DFT results

## InWO4 (Cmmm)
r2SCAN+U results
electron density of states mass: 2.8 m_e
effective density of conduction states at 300 K: 1.2e+20 per cm³
distance to the next conduction band of its spin: 0.22 eV
distance to the conduction bottom of the other spin: 0.34 eV
hole mass: 1.2 m_e
hole density of states mass: 1.7 m_e